DFT results

SCAN run on BaPbAl4Se4Te4 (space group C222, #21) finished: effective mass of electrons = 0.92 m₀
PET-OMat-S (machine-learned potential) run on Ca2NiGa3Al4 (space group P-4m2) finished: cell volume per atom = 19.3 Å3/atom
MACE-MPA-0 (machine-learned potential) run on V3NiGe2Si2 (space group Pmm2, #25) (remark: without LO-TO splitting) finished: highest-frequency Γ mode without LO–TO splitting = 315 cm-1
DFT (PBEsol) run on NiPt2AgAl4 (space group Pmmm) finished: cell volume per atom = 14.0 Å3/atom
DFT (PBEsol) run on Hf3Ti3CoSb2 (space group P-62m) finished: density of states within about 0.2 eV of the Fermi energy = 0.745 states/eV per atom, GH = 69.86 GPa, VRH Young's modulus = 178.3 GPa, elastic constant C11 = 232.4 GPa, elastic constant C12 = 106.9 GPa, elastic constant C13 = 81.80 GPa
DFT (PBEsol) run on YPt2Ge2 (space group P4/nmm, #129), P = 9 GPa finished: density of states within about 0.2 eV of the Fermi energy = 0.450 states/eV per atom
DFT (r2SCAN) run on BaFeSb2O6 (space group R3) finished: net magnetic moment μ = 0.40 μB/atom
DFT (PBEsol) run on Mo5Ni6Al (space group Immm, #71), in the Fe5Ni6Al lattice finished: density of states within about 0.4 eV of the Fermi energy = 0.804 states/eV per atom